DFT results

crystal & system & functional & remark & BE(Rh 3d5/2) relative to the Fermi edge with single-line experimental calibration [eV] & ΔBE(Rh 3d5/2) vs. the substrate peak [eV] \\
\hline
clean Rh(111) & surface Rh atom (bonded to 9 Rh, and to Cl of the adsorbate; level with the adsorbate-free surface's top heavy atom; one of 3 alike) beside intact adsorbed SiCl4, adsorbate coverage of 1.01 per nm² & PBEsol ΔSCF on r2SCAN+rVV10 geometries & its lab check passed, but had no case like this; at best metastable, as a reacted form is lower & 306.79 & -0.43 \\